compound	case	theory	Ge-Cl distance at the transition state (a bond that the reaction forms) [Å]	Cl-C distance at the transition state (a bond that the reaction breaks) [Å]
Ge(100)(2×1) with two H atoms per dimer (one on each Ge)	etch step (*Ge)2(*GeH)Ge• + CCl4(g) → (*Ge)2(*GeH)GeCl + CCl3(g) (the dangling bond taking Cl from CCl4), simulation box with 1.28 nm² in-plane area	r2SCAN+rVV10	2.75	1.91